initially bare TiN(100), then modified (N replaced by 2 O: 1.4 per nm²), recoil ejection of TiO from the surface, kick along the outward normal to the group TiO as a whole, which has 4 Ti-N and 1 Ti-O bonds to the surface and whose Ti lies 1.65 Å below the highest atom, 0.71 nm² cell at 0 K, one trajectory after a recoil of 7.51 eV; r²SCAN molecular dynamics; E_k of TiO normal to the surface (t = 170.93 fs) 0.26 eV